Computed values

Calculations on Mo_4/NH-TiN(111) (full NH layer on the next N sites) (without surface reaction) with RPBE (remark: the same calculation in r2SCAN+rVV10 missed its lab check; rests on an intact structure that is metastable against reacting with the surface; an idealized termination; the flat form isn't level) yield an energy of the heaped or upright form less the flat-lying form of -3.08 eV. Calculations on Au ad-cluster of 4 atoms on Ag(111) (without surface reaction) with r²SCAN+rVV10 (remark: this method missed its lab check; a larger cell may hold a lower, longer shape) yield an energy of the heaped or upright form less the flat-lying form of 0.53 eV. With r²SCAN+rVV10, we obtain for an adsorbed silver cluster of 4 atoms on single-layer WS₂ (without surface reaction) (remark: this method missed its lab check) an energy of the heaped or upright form less the flat-lying form of -0.14 eV. With RPBE, we obtain for a 5-atom Au cluster on W(110) (unreacted with the surface) (remark: the same calculation in r2SCAN+rVV10 missed its lab check) an energy of the heaped or upright form less the flat-lying form of 0.55 eV. With r²SCAN+rVV10, we obtain for a supported Al_3 cluster on hydroxylated α-Al₂O₃(0001) at a bridging-OH density of 15.3 nm⁻² (without surface reaction) (remark: this method missed its lab check; may include a change of the surface itself; rests on an intact structure that is metastable against reacting with the surface) an energy of the heaped or upright form less the flat-lying form of -1.13 eV. Calculations on Pd_6 cluster on the clean AlN(101̄0) surface (without surface reaction) with rev-vdW-DF2 (remark: the same calculation in r2SCAN+rVV10 missed its lab check; a larger cell may hold a lower, longer shape; the program warned about an electronic state) yield an energy of the heaped or upright form less the flat-lying form of 0.29 eV. Calculations on Sn_5 cluster on the clean MgO(100) surface (without surface reaction) with DFT (PBEsol) (remark: the same calculation in r2SCAN+rVV10 missed its lab check; the flat form isn't level) yield an energy of the heaped or upright form less the flat-lying form of -0.26 eV. With DFT (PBEsol), we obtain for W6 cluster adsorbed on the bare (100) surface of distorted cubic TaN (without surface reaction) (remark: the same calculation in r2SCAN+rVV10 missed its lab check; rests on an intact structure that is metastable against reacting with the surface; a soft, vacancy-free slab, unlike the real crystal) an energy of the heaped or upright form less the flat-lying form of 0.04 eV. Calculations on Al_6 supported on CH₃-passivated Si(111), every top-layer Si atom capped by a single CH₃ (without surface reaction) with r²SCAN+rVV10 (remark: this method missed its lab check) yield an energy of the heaped or upright form less the flat-lying form of -0.88 eV. With r²SCAN+rVV10, we obtain for Au_2/(2×2)-O/Ru(0001) (θ_O = 0.25 ML, O at hcp sites) (without surface reaction) (remark: this method missed its lab check; the slab's magnetism may be an artefact) an energy of the heaped or upright form less the flat-lying form of 1.27 eV. With r²SCAN+rVV10, we obtain for Au_4 cluster on the clean GaAs(110) surface (without surface reaction) (remark: this method missed its lab check; the flat form isn't level) an energy of the heaped or upright form less the flat-lying form of 0.70 eV. Calculations on a 6-atom Mo cluster on bare TiC(100) (unreacted with the surface) with RPBE (remark: the same calculation in r2SCAN+rVV10 missed its lab check) yield an energy of the heaped or upright form less the flat-lying form of 1.25 eV. With r²SCAN+rVV10, we obtain for 3-atom Cu cluster supported on α-cristobalite SiO₂(101) with a single-silanol density of 4.9 nm⁻² (without surface reaction) (remark: this method missed its lab check; may include a change of the surface itself) an energy of the heaped or upright form less the flat-lying form of 0.19 eV. Calculations on a 3-atom Mo cluster on bare β-Si3N4(0001) (unreacted with the surface) with r²SCAN+rVV10 (remark: this method missed its lab check; the surface is metastable, as it has a lower form) yield an energy of the heaped or upright form less the flat-lying form of 0.69 eV. Calculations on a 5-atom Rh cluster on bare RuAl(110) (unreacted with the surface) with r²SCAN+rVV10 (remark: this method missed its lab check; a larger cell may hold a lower, longer shape; the program warned about an electronic state; the slab's magnetism may be an artefact) yield an energy of the heaped or upright form less the flat-lying form of 1.15 eV. With HSE06+D3(BJ)//r²SCAN+rVV10, we obtain for In4 cluster on freestanding monolayer MoS₂ with one in 16 top S atoms missing (without surface reaction) (remark: the same calculation in r2SCAN+rVV10 missed its lab check; the flat form isn't level) an energy of the heaped or upright form less the flat-lying form of 0.52 eV. With RPBE, we obtain for Rh_5 cluster on the clean W-terminated WC(0001) surface (without surface reaction) (remark: the same calculation in r2SCAN+rVV10 missed its lab check; a larger cell may hold a lower, longer shape) an energy of the heaped or upright form less the flat-lying form of 2.66 eV. With DFT (PBEsol), we obtain for a 5-atom Cu cluster on bare β-Mo₂N(001) (without surface reaction) (remark: the same calculation in r2SCAN+rVV10 missed its lab check) an energy of the heaped or upright form less the flat-lying form of 1.24 eV. Calculations on Rh_5 on clean rutile TiO₂(110) (without surface reaction) with rev-vdW-DF2 (remark: the same calculation in r2SCAN+rVV10 missed its lab check; depends on the slab's thickness) yield an energy of the heaped or upright form less the flat-lying form of -1.12 eV. With rev-vdW-DF2, we obtain for an adsorbed copper cluster of 4 atoms on single-layer WSe₂ (without surface reaction) (remark: the same calculation in r2SCAN+rVV10 missed its lab check) an energy of the heaped or upright form less the flat-lying form of -0.04 eV. With DFT (PBEsol), we obtain for Au ad-cluster of 3 atoms on Ta(110) (without surface reaction) (remark: the same calculation in r2SCAN+rVV10 missed its lab check) an energy of the heaped or upright form less the flat-lying form of 1.79 eV. Calculations on Pt ad-cluster of 2 atoms on Ir(111) (without surface reaction) with RPBE (remark: the same calculation in r2SCAN+rVV10 missed its lab check) yield an energy of the heaped or upright form less the flat-lying form of 1.96 eV. With r²SCAN+rVV10, we obtain for a 2-atom Au cluster on bare monoclinic HfO2(-111) (unreacted with the surface) (remark: this method missed its lab check) an energy of the heaped or upright form less the flat-lying form of 0.79 eV. Calculations on a 3-atom Ir cluster on monolayer 1T-PtSe2 (unreacted with the surface) with DFT (PBEsol) (remark: the same calculation in r2SCAN+rVV10 missed its lab check; rests on an intact structure that is metastable against reacting with the surface; the flat form isn't level) yield an energy of the heaped or upright form less the flat-lying form of -0.12 eV. Calculations on Ti ad-cluster of 5 atoms on Al(111) (without surface reaction) with r²SCAN+rVV10 (remark: this method missed its lab check; a larger cell may hold a lower, longer shape; rests on an intact structure that is metastable against reacting with the surface; the program warned about an electronic state) yield an energy of the heaped or upright form less the flat-lying form of 0.45 eV. Calculations on Ti_6 cluster on the clean ZrN(100) surface (without surface reaction) with DFT (PBEsol) (remark: the same calculation in r2SCAN+rVV10 missed its lab check; the program warned about an electronic state; its magnetic state differs between methods) yield an energy of the heaped or upright form less the flat-lying form of 0.69 eV. Calculations on a 4-atom W cluster on bare α-MoO3(010) (unreacted with the surface) with r²SCAN+rVV10 (remark: this method missed its lab check; an atom lies within the surface; a larger cell may hold a lower, longer shape; rests on an intact structure that is metastable against reacting with the surface; the flat form isn't level) yield an energy of the heaped or upright form less the flat-lying form of -0.60 eV. With rev-vdW-DF2, we obtain for a 4-atom Au cluster on monolayer h-BN (unreacted with the surface) (remark: the same calculation in r2SCAN+rVV10 missed its lab check; the flat form may be barely stable, or a saddle) an energy of the heaped or upright form less the flat-lying form of -0.57 eV. Calculations on a 5-atom W cluster on monolayer 1T-HfS2 (unreacted with the surface) with rev-vdW-DF2 (remark: the same calculation in r2SCAN+rVV10 missed its lab check; rests on an intact structure that is metastable against reacting with the surface; the flat form isn't level) yield an energy of the heaped or upright form less the flat-lying form of -2.03 eV. Calculations on a 3-atom Rh cluster on bare NiAl(110) (unreacted with the surface) with r²SCAN+rVV10 (remark: this method missed its lab check) yield an energy of the heaped or upright form less the flat-lying form of 2.37 eV. Calculations on an adsorbed copper cluster of 3 atoms on single-layer MoSe₂ (without surface reaction) with rev-vdW-DF2 (remark: the same calculation in r2SCAN+rVV10 missed its lab check) yield an energy of the heaped or upright form less the flat-lying form of -0.26 eV. Calculations on a 3-atom Cu cluster on bare Si0.5Ge0.5(100), with buckled dimers (p(2×2)) (without surface reaction) with DFT (PBEsol) (remark: the same calculation in r2SCAN+rVV10 missed its lab check; may include a change of the surface itself; an atom lies within the surface) yield an energy of the heaped or upright form less the flat-lying form of -0.03 eV.